DFT results

DFT-PBEsol gives zinc interfacial diffusion at the coincidence-lattice interface of Ru(0001) against Ti-terminated TiN(111) (lattices matched 16:13 by surface cells, in-plane rotation 13.9°, TiN lattice strained to fit by 0.3% and 0.3%) (remark: the same calculation in r2SCAN missed its lab check; an idealized interface) an energy of Zn in the substitutional position above its ground-state configuration there of 0.00 eV and an energy of the Zn–vacancy pair on the Ru lattice sites above the Zn ground-state configuration there of 1.62 eV.